* ScZr₂N₃, (10-10) film, about 11 Å thick ({211} on the underlying cubic axes), with P for the outermost N: DFT-LDA computed Eg 0.00 eV